Simulation summary

formula	space group	theory	result
C$_{14}$H$_{8}$N$_{2}$O$_{4}$	#7	r2SCAN+rVV10	d$_{NN}$(H–O) 1.07 Å; d$_{NN}$(C–H) 1.08 Å; d$_{NN}$(C–O) 1.21 Å; d$_{NN}$(C–N) 1.34 Å; shortest C–C distance 1.38 Å
Sc4TiRu5	P4/mmm	r2SCAN meta-GGA	d$_{NN}$(Ti–Ru) 2.67 Å; d$_{NN}$(Sc–Ru) 2.74 Å
Ta2NbTe2S4	P3m1	r2SCAN+rVV10	d$_{NN}$(Ta–S) 2.48 Å; d$_{NN}$(Nb–Te) 2.79 Å
C$_{3}$H$_{3}$CuN$_{2}$	#14	r2SCAN+rVV10	d$_{NN}$(C–H) 1.09 Å; d$_{NN}$(C–N) 1.15 Å; d$_{NN}$(Cu–N) 1.91 Å
RbSrSbS$_{4}$	#11	r2SCAN+rVV10	d$_{NN}$(Sb–S) 2.32 Å; d$_{NN}$(Sr–S) 3.04 Å; d$_{NN}$(Rb–S) 3.32 Å
C$_{15}$H$_{12}$Br$_{2}$O$_{3}$	#2	r2SCAN+rVV10	d$_{NN}$(C–H) 1.08 Å; d$_{NN}$(C–O) 1.23 Å; shortest C–C distance 1.38 Å; d$_{NN}$(C–Br) 1.89 Å
AgSnAsTe$_{3}$	#11	r2SCAN+rVV10	d$_{NN}$(As–Te) 2.65 Å; d$_{NN}$(Ag–Te) 2.77 Å; d$_{NN}$(Sn–Te) 3.07 Å
YVFe$_{10}$Co	#44	r2SCAN meta-GGA	d$_{NN}$(V–Fe) 2.33 Å; d$_{NN}$(Fe–Co) 2.39 Å; shortest Fe–Fe distance 2.39 Å; d$_{NN}$(Y–Fe) 2.95 Å
RaTc2P2	I4/mmm	r2SCAN meta-GGA	d$_{NN}$(Tc–P) 2.36 Å; d$_{NN}$(Ra–P) 3.50 Å
Fr$_{2}$CdBr$_{2}$Cl$_{2}$	#139	r2SCAN+rVV10	d$_{NN}$(Cd–Cl) 2.67 Å; d$_{NN}$(Cd–Br) 2.73 Å; d$_{NN}$(Fr–Cl) 3.61 Å
K$_{3}$Sr$_{2}$BiO$_{6}$	#12	r2SCAN meta-GGA	d$_{NN}$(Bi–O) 2.16 Å; d$_{NN}$(Sr–O) 2.53 Å; d$_{NN}$(K–O) 2.71 Å
HfTaGa	#69	r2SCAN meta-GGA	shortest Ga–Ga distance 2.58 Å; d$_{NN}$(Ta–Ga) 2.75 Å; d$_{NN}$(Hf–Ga) 2.78 Å